Simulation summary

tetragonal Mo5Nb4Ti (110) surface (space group P4/mmm), 6.8 Å thick film by DFT-r2SCAN => mean nearest-neighbour distance 2.733 Å, slab thickness between the outermost nuclei 4.509 Å, min. internuclear distance 2.673 Å
cubic AgMoFr2Br6 (space group Fm-3m) by DFT-PBEsol => theoretical largest energy gap near the Fermi level 0.367 eV, theoretical highest occupied to lowest unoccupied eigenvalue gap 0.367 eV